Calculated properties

B2NP [Pmn2_1, no. 31] (-1.5% uniaxial strain parallel to [010]) was studied in r2SCAN, where its V/N equals 8.6 Å³ per atom. TiAg2 [P6/mmm] was studied in LDA, where its V/N equals 15.9 Å³ per atom. Within r²SCAN+D3(BJ), GaInSe2Te [Cm, no. 8] (biaxially strained by -2.25% in the (001) plane) is found to have a V/N of 27.0 Å³ per atom. strontium zinc oxide (Sr2ZnO3) [Immm, no. 71] was studied in HSE06, where its V/N equals 14.9 Å³ per atom.